Calculated properties

1. melt-quenched amorphous InGaZnO4 (quench rate 270 K/ps), O atom (bonded to 2 In and 1 Ga; 2.72 Å from the defect) at an O vacancy with one H 4.6 Å away (charge +1; as H on metal; the missing O was bonded to 1 In and 3 Zn; the metals nearest to the vacant site are Zn at 1.9 Å, Zn at 2.3 Å, In at 2.6 Å, Zn at 2.9 Å and Ga at 3.2 Å): HSE06 on r2SCAN geometries (remark: such values missed their lab check; a learned potential made the glass; includes a lasting rearrangement of the glass) quadrupole coupling C_Q of ¹⁷O 5.61 MHz
2. a-GaZnO (Ga:Zn = 5:1), Ga atom (neighbours O at 1.78, 1.84, 1.88 and 2.09 Å; nearest metal Ga at 3.11 Å; 1.68 Å from the defect) at an O vacancy (charge +2; the missing O was bonded to 3 Ga; nearest metals Ga at 1.7 Å, Ga at 2.4 Å, Ga at 2.7 Å, Ga at 2.9 Å and Ga at 3.2 Å): HSE06 on r2SCAN geometries (remark: such values missed their lab check; a learned potential made the glass) quadrupole coupling C_Q of ⁷¹Ga 33.5 MHz, field-gradient asymmetry η 0.55
3. gaseous nPr, name: propyl radical: binary-encounter-Bethe (BEB) theory on G0W0 levels//ωB97X-D3(BJ) (remark: this method missed its lab check) peak total electron-impact ionization cross section 8.96 Å²
4. gas-phase oxidative addition Rh(EtCp)(CO) + CH3CH2I → Rh(C2H5)(EtCp)I(CO): transition-state theory with Eckart tunneling on PW6B95-D3(BJ)//ωB97X-D3(BJ) (remark: the same calculation in ωB97M-V missed its lab check on rates; overstated, as the saddle lies below the reactants; may be far slower at low pressure; backside and radical paths weren't searched) log10 of the rate constant in cm³ molecule⁻¹ s⁻¹ (100 °C, high-pressure limit) -12.8, log10 of the rate constant in cm³ molecule⁻¹ s⁻¹ (200 °C, high-pressure limit) -13.5, log10 of the rate constant in cm³ molecule⁻¹ s⁻¹ (300 °C, high-pressure limit) -13.9, log10 of the rate constant in cm³ molecule⁻¹ s⁻¹ (400 °C, high-pressure limit) -14.1
5. the gas-phase oxygen transfer Rh(hfac)(CO)2 + N2O → RhO(hfac)(CO)2 + N2, hfac: hexafluoroacetylacetonate: transition-state theory with Eckart tunneling on PW6B95-D3(BJ)//ωB97X-D3(BJ) (remark: the same calculation in ωB97M-V missed its lab check on rates; needs a change of spin, so may be far slower; a path in another spin may be far faster; a far lower saddle may exist) log10 of the rate constant in cm³ molecule⁻¹ s⁻¹ (100 °C, triplet path, high-pressure limit) -45.8, log10 of the rate constant in cm³ molecule⁻¹ s⁻¹ (200 °C, triplet path, high-pressure limit) -38.8, log10 of the rate constant in cm³ molecule⁻¹ s⁻¹ (300 °C, triplet path, high-pressure limit) -34.3, log10 of the rate constant in cm³ molecule⁻¹ s⁻¹ (400 °C, triplet path, high-pressure limit) -31.0
6. CdTe (cadmium(II) telluride), V_Cd defect, lowest formation energy configuration for each q: DFT (r2SCAN) (remark: not checked against measurements) transition level above valence band (0/-2) 0.22 eV, pressure coefficient of the transition level's height above the valence band (0/-2) -69 meV/GPa, pressure coefficient of the transition level's depth below the conduction band (0/-2) 148 meV/GPa
7. hydroxylated hexagonal La2O3(0001) surface at a coverage of 10.0 OH nm⁻², O atom (in C3H8AlO2; bonded to H and Al; accepting an H bond from O) of the adsorbed product of the step O-AlMe(OiPr)* + H2O → O-Al(OH)(OiPr)* + CH4 (earlier: AlMe2(OiPr) monomer binds at O-H and loses Me as CH4), adsorption density 0.83 nm⁻²: r2SCAN ΔSCF on r2SCAN+rVV10 geometries (remark: not checked against measurements; one of several forms of this termination; the surface is metastable, as it has a lower form; the product may have lower forms; a little less sure, as it converged slowly) core-level O 1s binding-energy shift (relative to O bonded to 2 H in gaseous H2O) -4.12 eV, final-state (screening) part of the O 1s shift (relative to O bonded to 2 H in gaseous H2O) -2.41 eV
8. GaN (gallium mononitride), Fe_Ga-Ge_Ga associate, charge 0, spin 2, about C1 symmetry, nucleus: Ga with 4 N at 1.90 to 2.00 Å, 3.17 Å from the atom with the most spin: DD-PBE0 on HSE06 geometries (remark: the isotropic part lacks core polarization) isotropic ⁶⁹Ga hyperfine coupling a 8.85 MHz, axial ⁶⁹Ga hyperfine coupling b (A∥ = a + 2b) 0.56 MHz